Relaxed structures from a DFT study of P on C's site at the Si core of the Frank partial of vacancy type in SiC (P63mc)

They can include metastable forms and reference structures, such as a clean host or a free molecule. Learned potentials proposed many of the starting structures, and made any amorphous part.

The defect in the dipole's cell (C359PSi360, charge +1), relaxed in r2SCAN:
720
Lattice="15.9459 -19.0004 0.0069 16.0182 19.0004 0.1043 0 0 12.3107" pbc="T T T"
Si 19.474 -8.435 0.048
C 21.253 -8.998 0.052
C 14.196 -6.485 0.05
C 19.48 -6.548 0.072
Si 15.983 -5.927 0.069
Si 21.234 -5.87 0.074
C 16.031 -4.058 0.105
C 21.25 -4.003 0.094
C 10.71 -3.704 0.068
Si 17.794 -3.438 0.111
Si 12.549 -3.334 0.104
Si 21.349 -0.918 0.149
C 8.99 2.864 0.12
Si 21.236 3.995 0.146
C 10.689 5.602 0.117
Si 7.121 5.745 0.066
C 16.009 5.928 0.124
C 21.271 5.854 0.106
Si 12.457 6.371 0.12
Si 17.766 6.571 0.116
C 7.128 7.652 0.064
C 12.468 8.249 0.097
C 17.768 8.463 0.091
Si 10.66 8.675 0.087
Si 15.99 9.075 0.091
C 10.663 10.557 0.065
C 17.873 -1.565 0.151
C 12.692 -1.51 0.188
Si 10.981 -0.87 0.237
Si 16.132 -0.935 0.162
C 16.126 0.93 0.195
Si 14.389 1.55 0.209
Si 19.533 1.551 0.223
C 14.293 3.409 0.164
C 19.486 3.422 0.157
Si 10.735 3.744 0.155
Si 16.029 4.056 0.154
C 11.044 0.918 0.295
C 21.272 0.914 0.303
Si 9.224 1.024 0.399
Si 6.359 0.232 1.222
C 4.494 -0.356 1.344
C 25.231 0.423 1.346
C 7.998 -3.314 1.406
C 2.628 -2.902 1.443
Si 4.458 -2.305 1.417
Si 0.8 0.321 1.423
C 16.795 -16.753 1.468
Si 13.402 -15.904 1.471
C 18.623 -14.199 1.519
C 13.261 -14.001 1.5
Si 15.063 -13.455 1.513
Si 20.413 -13.517 1.547
C 15.052 -11.552 1.543
C 9.728 -11.088 1.518
Si 13.29 -10.811 1.536
C 7.944 -8.38 1.501
Si 11.515 -8.139 1.539
C 6.165 -5.67 1.476
Si 7.97 -5.218 1.462
Si 24.192 -1.132 1.541
C 30.895 -0.314 1.535
Si 27.146 0.225 1.47
C 6.352 2.285 1.479
Si 2.679 2.879 1.468
C 20.403 -11.588 1.574
Si 18.612 -10.994 1.562
C 18.599 -9.095 1.581
C 13.267 -8.924 1.555
C 23.924 -8.751 1.6
Si 16.832 -8.453 1.577
Si 22.118 -8.309 1.596
C 16.844 -6.566 1.604
C 22.117 -6.44 1.61
C 11.52 -6.26 1.557
Si 18.61 -5.937 1.614
Si 13.34 -5.828 1.592
Si 23.865 -5.718 1.6
C 18.646 -4.064 1.643
C 13.398 -3.98 1.639
C 23.842 -3.895 1.597
Si 20.394 -3.407 1.642
Si 9.817 -3.008 1.61
Si 25.499 -2.991 1.592
C 29.113 -2.954 1.564
P 27.357 2.46 1.567
Si 8.041 3.307 1.632
Si 23.859 3.813 1.58
C 8.03 5.217 1.618
C 23.926 5.654 1.59
Si 25.738 6.024 1.601
Si 9.778 6.094 1.647
Si 20.409 6.513 1.644
C 9.797 7.978 1.628
Si 7.983 8.37 1.606
C 15.123 8.419 1.635
C 20.416 8.394 1.622
Si 23.989 8.735 1.608
Si 13.329 8.935 1.631
Si 18.652 9.078 1.625
C 13.32 10.834 1.607
C 18.641 10.976 1.606
Si 11.511 11.288 1.601
Si 22.2 11.421 1.602
Si 16.858 11.63 1.603
C 11.497 13.203 1.588
C 16.842 13.552 1.582
Si 13.221 14.067 1.579
Si 18.639 14.172 1.575
Si 14.975 16.739 1.553
Si 15.183 -3.416 1.65
C 15.278 -1.553 1.699
C 20.488 -1.545 1.684
Si 13.55 -0.915 1.725
Si 18.728 -0.938 1.695
Si 16.956 1.562 1.733
C 11.68 3.32 1.706
C 16.893 3.438 1.697
C 22.083 3.362 1.689
Si 13.409 3.988 1.698
Si 18.635 4.057 1.692
C 13.371 5.839 1.664
C 18.638 5.932 1.659
Si 15.124 6.534 1.659
C 9.95 -1.178 1.805
C 13.569 0.926 1.758
C 18.695 0.927 1.753
Si 11.829 1.506 1.809
Si 22.159 1.516 1.877
C 8.765 -0.068 2.047
C 7.283 -0.557 2.612
Si 24.473 1.268 2.837
Si 7.181 -2.507 2.9
Si 3.572 0.305 2.916
C 14.088 -16.693 3.029
Si 15.917 -16.096 3.03
C 15.923 -14.168 3.048
Si 8.845 -7.841 3.04
C 8.833 -5.944 3.018
Si 5.312 -4.944 3.007
C 5.346 -3.001 2.966
C 1.72 -0.326 2.953
C 3.593 2.237 3
Si 5.411 2.908 3.027
Si 17.725 -13.551 3.064
Si 12.389 -13.282 3.054
C 17.721 -11.634 3.094
C 12.384 -11.376 3.07
Si 15.95 -10.959 3.09
Si 21.267 -10.886 3.122
Si 10.635 -10.557 3.062
C 15.938 -9.068 3.11
C 21.253 -8.998 3.13
C 10.6 -8.671 3.071
Si 14.18 -8.36 3.102
Si 19.474 -8.435 3.127
Si 24.798 -8.048 3.141
C 14.196 -6.485 3.128
C 19.481 -6.547 3.15
C 24.799 -6.176 3.138
Si 15.983 -5.927 3.147
Si 10.661 -5.566 3.095
Si 26.521 -5.285 3.135
C 10.71 -3.704 3.145
C 26.494 -3.355 3.129
Si 22.986 -3.326 3.138
Si 28.169 -2.385 3.114
C 23.146 -1.429 3.115
C 28.056 -0.347 3.06
Si 29.975 0.337 3.071
C 24.646 3.1 3.122
C 5.386 4.871 3.08
Si 7.121 5.745 3.144
Si 23.064 6.341 3.143
C 7.128 7.652 3.143
C 23.074 8.212 3.147
C 10.663 10.557 3.143
C 21.303 10.851 3.143
C 15.975 10.977 3.147
Si 14.175 11.542 3.142
Si 19.537 11.588 3.141
C 14.149 13.483 3.123
C 19.528 13.508 3.119
Si 15.93 14.18 3.118
C 15.904 16.112 3.095
Si 17.73 16.747 3.083
Si 21.235 -5.87 3.153
C 16.031 -4.058 3.183
C 21.25 -4.003 3.173
Si 17.794 -3.438 3.189
Si 12.549 -3.334 3.182
C 17.873 -1.565 3.229
Si 16.132 -0.935 3.24
Si 21.352 -0.916 3.23
C 8.99 2.864 3.197
C 14.293 3.409 3.241
C 19.487 3.422 3.234
Si 10.735 3.744 3.232
Si 21.237 3.995 3.226
Si 16.029 4.056 3.232
C 26.589 5.295 3.16
C 10.689 5.602 3.194
C 16.009 5.928 3.202
C 21.271 5.855 3.185
Si 12.457 6.371 3.197
Si 17.767 6.571 3.194
C 12.468 8.249 3.175
C 17.768 8.463 3.169
Si 10.66 8.675 3.165
Si 21.316 8.962 3.156
Si 15.99 9.075 3.169
C 12.692 -1.51 3.266
Si 10.981 -0.87 3.314
C 16.126 0.93 3.272
Si 14.389 1.55 3.287
Si 19.536 1.552 3.301
Si 26.438 3.431 3.309
C 11.044 0.918 3.373
C 21.279 0.916 3.381
Si 9.224 1.024 3.477
Si 6.359 0.232 4.3
C 4.494 -0.357 4.422
C 25.253 0.46 4.424
Si 7.97 -5.218 4.539
C 7.999 -3.314 4.483
C 2.628 -2.902 4.521
Si 4.458 -2.305 4.495
Si 0.797 0.321 4.503
C 16.802 -16.755 4.556
C 18.623 -14.2 4.599
C 13.234 -14.032 4.579
Si 15.039 -13.481 4.592
Si 20.412 -13.517 4.626
C 15.043 -11.566 4.62
C 9.724 -11.077 4.602
Si 18.612 -10.994 4.641
Si 13.288 -10.814 4.615
C 13.266 -8.926 4.632
C 7.943 -8.377 4.579
Si 11.515 -8.139 4.617
C 11.52 -6.26 4.634
C 6.164 -5.67 4.553
Si 24.225 -1.113 4.617
C 30.893 -0.312 4.615
Si 27.174 0.511 4.564
C 6.352 2.285 4.557
Si 2.68 2.879 4.551
Si 14.976 16.742 4.633
C 20.403 -11.588 4.652
C 18.599 -9.096 4.659
C 23.925 -8.751 4.679
Si 16.832 -8.453 4.656
Si 22.119 -8.309 4.674
C 16.845 -6.565 4.683
C 22.118 -6.44 4.688
Si 18.61 -5.937 4.692
Si 13.34 -5.828 4.67
Si 23.865 -5.717 4.679
C 18.646 -4.064 4.721
C 13.399 -3.98 4.717
C 23.844 -3.895 4.676
Si 15.183 -3.416 4.728
Si 20.394 -3.406 4.72
Si 9.817 -3.008 4.688
Si 25.498 -2.986 4.669
C 29.118 -2.957 4.652
C 27.363 2.528 4.685
Si 29.194 3.038 4.663
Si 8.041 3.307 4.71
Si 23.837 3.814 4.68
C 8.03 5.217 4.696
C 23.922 5.657 4.673
C 13.371 5.839 4.741
C 18.637 5.932 4.736
Si 25.736 6.041 4.702
Si 9.778 6.094 4.725
Si 15.123 6.534 4.736
Si 20.408 6.513 4.722
C 9.797 7.978 4.706
Si 7.983 8.37 4.684
C 15.123 8.42 4.712
C 20.415 8.394 4.699
Si 23.986 8.738 4.688
Si 13.329 8.935 4.709
Si 18.652 9.079 4.703
C 13.32 10.835 4.686
C 18.641 10.977 4.684
Si 11.511 11.289 4.68
Si 22.2 11.422 4.68
Si 16.857 11.63 4.681
C 11.497 13.205 4.667
C 16.842 13.553 4.66
Si 13.222 14.068 4.662
Si 18.639 14.173 4.653
C 15.278 -1.553 4.777
C 20.489 -1.544 4.762
Si 13.55 -0.915 4.803
Si 18.729 -0.938 4.773
C 13.569 0.926 4.835
C 18.696 0.927 4.829
Si 16.957 1.562 4.81
C 11.68 3.32 4.783
C 16.892 3.438 4.774
C 22.068 3.364 4.777
Si 13.409 3.988 4.775
Si 18.635 4.056 4.77
C 9.95 -1.178 4.883
Si 11.829 1.506 4.886
Si 22.158 1.518 4.962
C 8.765 -0.068 5.125
C 7.283 -0.558 5.689
Si 24.469 1.277 5.91
C 5.346 -3.001 6.044
Si 7.181 -2.507 5.978
C 1.72 -0.327 6.031
Si 3.571 0.305 5.994
C 14.043 -16.692 6.083
Si 15.882 -16.096 6.093
C 15.915 -14.172 6.125
Si 17.718 -13.554 6.14
Si 12.38 -13.288 6.125
C 12.382 -11.377 6.148
Si 10.636 -10.553 6.142
C 10.601 -8.667 6.15
Si 8.846 -7.839 6.118
C 8.833 -5.943 6.096
Si 5.313 -4.944 6.084
C 28.059 -0.272 6.116
Si 29.962 0.353 6.15
C 3.594 2.237 6.079
Si 5.412 2.908 6.105
C 17.718 -11.636 6.171
Si 15.945 -10.965 6.166
Si 21.266 -10.886 6.2
C 15.936 -9.072 6.187
C 21.253 -8.998 6.207
Si 14.18 -8.361 6.179
Si 19.475 -8.434 6.205
Si 24.799 -8.046 6.218
C 14.196 -6.485 6.206
C 19.481 -6.547 6.228
C 24.8 -6.174 6.216
Si 15.983 -5.927 6.224
Si 21.236 -5.868 6.23
Si 10.662 -5.565 6.173
Si 26.522 -5.278 6.212
C 21.253 -4 6.25
C 10.71 -3.704 6.223
Si 22.989 -3.321 6.214
C 26.493 -3.344 6.205
Si 28.159 -2.35 6.178
C 23.155 -1.421 6.187
C 24.69 3.098 6.177
Si 26.537 3.333 6.222
C 5.386 4.87 6.158
C 26.596 5.257 6.218
Si 7.12 5.745 6.222
Si 23.061 6.342 6.222
C 7.128 7.652 6.22
C 23.071 8.213 6.225
C 17.767 8.463 6.246
Si 10.66 8.676 6.242
Si 21.315 8.963 6.234
Si 15.99 9.075 6.246
C 10.663 10.558 6.221
C 21.302 10.852 6.221
C 15.975 10.978 6.224
Si 14.175 11.543 6.221
Si 19.536 11.588 6.219
C 14.15 13.483 6.202
C 19.529 13.508 6.196
Si 15.93 14.181 6.196
C 15.905 16.113 6.174
Si 17.73 16.747 6.162
C 16.031 -4.058 6.261
Si 17.794 -3.438 6.266
Si 12.55 -3.333 6.26
C 17.873 -1.565 6.307
C 12.692 -1.509 6.343
Si 16.132 -0.935 6.317
Si 21.356 -0.916 6.307
C 16.126 0.93 6.349
C 8.991 2.864 6.275
C 14.292 3.408 6.319
C 19.482 3.422 6.315
Si 10.735 3.744 6.31
Si 21.23 3.997 6.309
Si 16.028 4.055 6.309
C 10.689 5.602 6.272
C 16.008 5.928 6.279
C 21.267 5.856 6.265
Si 12.457 6.371 6.275
Si 17.765 6.572 6.271
C 12.468 8.249 6.252
Si 10.981 -0.87 6.392
Si 14.389 1.55 6.364
Si 19.534 1.551 6.38
C 11.044 0.918 6.451
C 21.273 0.915 6.461
Si 9.224 1.024 6.554
Si 6.359 0.232 7.378
C 4.495 -0.357 7.499
C 25.255 0.462 7.498
C 16.786 -16.754 7.623
C 6.165 -5.67 7.631
Si 7.97 -5.218 7.617
C 7.999 -3.313 7.561
C 2.629 -2.903 7.598
Si 4.459 -2.305 7.572
Si 0.792 0.322 7.578
Si 27.182 0.528 7.631
C 6.354 2.285 7.634
Si 2.672 2.878 7.623
C 18.62 -14.201 7.675
C 13.232 -14.035 7.655
Si 15.034 -13.484 7.668
Si 20.41 -13.518 7.703
C 15.041 -11.568 7.698
C 20.402 -11.589 7.729
C 9.727 -11.088 7.674
Si 18.61 -10.995 7.717
Si 13.287 -10.815 7.692
C 18.599 -9.096 7.736
C 13.266 -8.926 7.71
Si 16.831 -8.455 7.733
C 7.944 -8.379 7.656
Si 11.516 -8.136 7.694
C 11.521 -6.258 7.712
Si 13.341 -5.827 7.747
Si 25.498 -2.982 7.747
C 29.112 -2.941 7.72
Si 24.228 -1.108 7.694
C 30.892 -0.308 7.69
C 27.366 2.522 7.718
Si 29.19 3.029 7.73
Si 23.864 3.808 7.734
C 23.926 5.654 7.745
C 11.497 13.208 7.744
C 16.843 13.553 7.737
Si 13.219 14.076 7.735
Si 18.64 14.173 7.73
Si 14.974 16.749 7.708
C 23.925 -8.75 7.756
Si 22.119 -8.308 7.751
C 16.844 -6.566 7.76
C 22.118 -6.439 7.766
Si 18.61 -5.937 7.77
Si 23.866 -5.715 7.755
C 18.646 -4.064 7.798
C 13.399 -3.98 7.794
C 23.844 -3.893 7.752
Si 15.183 -3.416 7.806
Si 20.395 -3.406 7.797
Si 9.818 -3.008 7.765
C 20.49 -1.545 7.839
Si 18.729 -0.938 7.85
Si 8.042 3.307 7.788
C 22.083 3.363 7.846
Si 18.63 4.057 7.847
C 8.031 5.216 7.774
C 13.371 5.839 7.819
C 18.635 5.932 7.814
Si 25.746 6.018 7.757
Si 9.778 6.094 7.802
Si 15.123 6.534 7.814
Si 20.405 6.515 7.799
C 9.797 7.978 7.784
Si 7.983 8.371 7.761
C 15.123 8.42 7.79
C 20.413 8.395 7.777
Si 23.989 8.735 7.764
Si 13.328 8.935 7.787
Si 18.651 9.079 7.781
C 13.319 10.834 7.763
C 18.641 10.977 7.761
Si 11.511 11.29 7.757
Si 22.2 11.422 7.757
Si 16.858 11.63 7.759
C 15.278 -1.553 7.854
Si 13.55 -0.915 7.88
C 13.569 0.926 7.913
C 18.694 0.926 7.907
Si 16.955 1.562 7.888
C 11.68 3.32 7.861
C 16.889 3.438 7.852
Si 13.409 3.988 7.853
C 9.95 -1.178 7.96
Si 11.829 1.506 7.964
Si 22.158 1.517 8.037
C 8.765 -0.068 8.202
C 7.283 -0.558 8.767
Si 24.468 1.276 8.979
C 5.346 -3.001 9.122
Si 7.181 -2.507 9.055
C 1.72 -0.327 9.106
Si 3.571 0.305 9.07
C 14.044 -16.692 9.158
Si 15.882 -16.096 9.165
C 15.915 -14.172 9.201
Si 17.718 -13.554 9.216
Si 12.38 -13.288 9.196
C 17.718 -11.636 9.248
C 12.381 -11.377 9.226
Si 15.945 -10.965 9.241
Si 10.636 -10.553 9.212
C 10.601 -8.667 9.225
Si 8.846 -7.839 9.195
C 8.833 -5.943 9.174
Si 5.313 -4.944 9.162
C 28.058 -0.272 9.19
Si 29.961 0.353 9.225
C 3.594 2.237 9.151
Si 5.412 2.908 9.18
C 24.691 3.097 9.246
Si 26.537 3.333 9.234
C 5.386 4.87 9.234
C 15.905 16.113 9.248
Si 17.73 16.747 9.237
Si 21.266 -10.886 9.276
C 15.936 -9.072 9.264
C 21.253 -8.998 9.284
Si 14.18 -8.361 9.256
Si 19.475 -8.435 9.281
Si 24.799 -8.046 9.295
C 14.196 -6.485 9.283
C 19.481 -6.547 9.305
C 24.8 -6.174 9.293
Si 15.982 -5.927 9.301
Si 21.236 -5.868 9.307
Si 10.662 -5.565 9.251
Si 26.521 -5.278 9.289
C 16.031 -4.058 9.338
C 21.252 -4.001 9.328
C 10.71 -3.704 9.301
Si 17.793 -3.438 9.344
Si 12.55 -3.333 9.337
Si 22.989 -3.321 9.29
C 26.493 -3.344 9.283
Si 28.159 -2.35 9.252
C 23.154 -1.422 9.264
C 26.596 5.257 9.287
C 10.689 5.602 9.35
Si 7.121 5.745 9.299
C 21.267 5.855 9.339
Si 23.061 6.341 9.292
Si 17.765 6.572 9.349
C 7.128 7.652 9.297
C 12.468 8.249 9.33
C 23.071 8.213 9.3
C 17.767 8.463 9.325
Si 10.66 8.676 9.32
Si 21.315 8.963 9.311
Si 15.99 9.075 9.324
C 10.663 10.558 9.298
C 21.302 10.852 9.299
C 15.975 10.977 9.302
Si 14.176 11.543 9.296
Si 19.536 11.588 9.296
C 14.151 13.483 9.274
C 19.529 13.508 9.274
Si 15.931 14.181 9.271
C 17.872 -1.565 9.383
C 12.692 -1.509 9.421
Si 16.132 -0.935 9.395
Si 21.355 -0.917 9.383
C 16.125 0.93 9.428
Si 14.389 1.55 9.442
C 8.991 2.864 9.353
C 14.292 3.408 9.397
C 19.482 3.422 9.388
Si 10.735 3.744 9.388
Si 21.23 3.995 9.375
Si 16.028 4.056 9.388
C 16.008 5.929 9.357
Si 12.457 6.371 9.353
Si 10.981 -0.87 9.47
C 11.044 0.918 9.528
C 21.272 0.914 9.536
Si 19.533 1.551 9.456
Si 9.224 1.024 9.632
Si 6.359 0.232 10.455
C 7.999 -3.314 10.639
Si 4.458 -2.305 10.65
C 4.494 -0.357 10.576
C 25.249 0.459 10.574
C 16.802 -16.755 10.69
C 13.234 -14.032 10.731
Si 15.039 -13.482 10.743
C 9.724 -11.077 10.745
C 7.943 -8.377 10.733
C 6.164 -5.67 10.709
Si 7.97 -5.218 10.695
C 2.628 -2.902 10.675
Si 0.797 0.32 10.653
Si 27.171 0.514 10.696
C 6.352 2.285 10.711
Si 2.68 2.878 10.696
C 18.623 -14.2 10.75
Si 20.412 -13.518 10.779
C 15.043 -11.566 10.776
C 20.403 -11.588 10.806
Si 18.612 -10.994 10.793
Si 13.288 -10.814 10.768
C 18.599 -9.096 10.813
C 13.266 -8.926 10.788
C 23.925 -8.751 10.833
Si 16.832 -8.453 10.809
Si 22.119 -8.309 10.828
Si 11.515 -8.139 10.771
C 16.845 -6.565 10.837
C 22.118 -6.44 10.843
C 11.52 -6.26 10.79
Si 18.61 -5.937 10.847
Si 13.34 -5.828 10.825
Si 23.865 -5.717 10.832
C 23.844 -3.895 10.829
Si 9.817 -3.008 10.843
Si 25.498 -2.986 10.824
C 29.119 -2.959 10.787
Si 24.223 -1.114 10.772
C 30.892 -0.312 10.766
C 27.364 2.529 10.751
Si 29.195 3.037 10.796
Si 23.84 3.811 10.789
C 23.923 5.656 10.817
Si 25.737 6.041 10.813
Si 7.983 8.37 10.838
Si 23.986 8.738 10.839
C 13.32 10.835 10.84
C 18.641 10.977 10.839
Si 11.511 11.289 10.834
Si 22.2 11.422 10.835
Si 16.857 11.63 10.836
C 11.497 13.204 10.82
C 16.842 13.553 10.814
Si 13.222 14.067 10.808
Si 18.639 14.173 10.808
Si 14.976 16.742 10.782
C 18.645 -4.064 10.876
C 13.399 -3.98 10.872
Si 15.183 -3.416 10.883
Si 20.394 -3.407 10.874
C 15.278 -1.553 10.932
C 20.487 -1.545 10.915
Si 18.728 -0.938 10.927
Si 8.041 3.307 10.865
C 11.679 3.32 10.939
C 16.892 3.438 10.93
C 22.07 3.36 10.916
Si 13.409 3.988 10.931
Si 18.634 4.056 10.924
C 8.03 5.217 10.851
C 13.371 5.839 10.897
C 18.637 5.932 10.892
Si 9.778 6.094 10.88
Si 15.123 6.534 10.892
Si 20.407 6.513 10.876
C 9.797 7.978 10.861
C 15.123 8.42 10.868
C 20.415 8.394 10.855
Si 13.329 8.935 10.864
Si 18.652 9.079 10.859
C 9.95 -1.178 11.038
Si 13.55 -0.915 10.958
C 13.569 0.926 10.991
C 18.694 0.927 10.985
Si 11.829 1.506 11.042
Si 16.955 1.562 10.966
Si 22.152 1.515 11.112
C 8.765 -0.068 11.28
C 7.283 -0.557 11.845
Si 7.181 -2.507 12.133
Si 3.572 0.305 12.148
Si 24.461 1.267 12.055
C 14.087 -16.692 12.212
Si 15.917 -16.096 12.228
Si 5.312 -4.944 12.24
C 5.346 -3.001 12.2
C 1.72 -0.326 12.184
C 28.059 -0.346 12.243
C 3.593 2.237 12.23
Si 26.444 3.432 12.151
C 15.923 -14.168 12.278
Si 17.725 -13.551 12.293
Si 12.389 -13.281 12.267
C 17.721 -11.634 12.325
C 12.384 -11.376 12.304
Si 15.95 -10.959 12.317
Si 10.635 -10.556 12.292
C 15.938 -9.068 12.34
C 10.6 -8.67 12.304
Si 14.18 -8.36 12.333
Si 8.845 -7.841 12.273
C 8.833 -5.944 12.251
Si 10.661 -5.566 12.328
Si 28.17 -2.389 12.314
C 23.143 -1.431 12.338
Si 29.975 0.337 12.304
Si 5.411 2.908 12.259
C 24.653 3.101 12.306
C 5.386 4.871 12.312
C 26.591 5.295 12.345
Si 15.93 14.18 12.349
C 15.904 16.112 12.327
Si 17.73 16.747 12.316
Si 21.267 -10.886 12.354
Si 24.798 -8.048 12.373
C 24.799 -6.176 12.371
Si 26.521 -5.285 12.366
C 26.494 -3.355 12.358
Si 22.985 -3.327 12.366
Si 23.064 6.34 12.37
C 23.074 8.211 12.378
Si 21.317 8.962 12.389
C 21.303 10.851 12.376
C 15.975 10.977 12.379
Si 14.176 11.542 12.374
Si 19.537 11.588 12.374
C 14.15 13.483 12.353
C 19.528 13.508 12.352
